Calculated properties

Within DFT-HSE06, a $\mathrm{Os_{Si}}$ center in 4H-SiC (4H polytype, charge +1, spin 1/2, on the quasi-cubic site of Si, about Cs symmetry, nucleus: Si with 4 C at 1.88 to 1.90 Å, 3.15 Å from the atom with the most spin) is found to have a spin density integrated over the atom's Voronoi cell of 0.000 electrons. F on O's site next to La on Hf's site in monoclinic HfO2 [P21/c] (charge +1, spin 1/2, on the O site with 3 Hf at a mean 2.08 Å, about C1 symmetry, nucleus: Hf with 7 O at 2.02 to 2.46 Å, 2.04 Å from the atom with the most spin) was studied in DFT-HSE06, where its spin density integrated over the atom's Voronoi cell equals -0.014 electrons, its integrated s spin density inside the atomic PAW sphere equals -0.001 electrons, its spin-up minus spin-down p occupation in the atom's PAW sphere equals -0.001 electrons and its d contribution to the site's PAW-sphere spin magnetisation equals -0.013 electrons.